When the recoil ejection of SO3 from the surface of monolayer of MoS2, then modified (S replaced by 2 O: 5.7 per nm²) (kick along the outward normal to the group SO3 as a whole with ligands that it shared with its neighbours, which has 1 S-O and 1 O-Mo bonds to the surface and whose S lies 0.71 Å below the highest atom, 1.40 nm² cell at 0 K) is calculated with r2SCAN molecular dynamics (remark: not checked against measurements; may be off, as the trajectory didn't conserve energy well), the kinetic energy left in the outward centre-of-mass motion of SO3 once free of the surface, estimated for a recoil of 2.007 eV is 0.20 eV.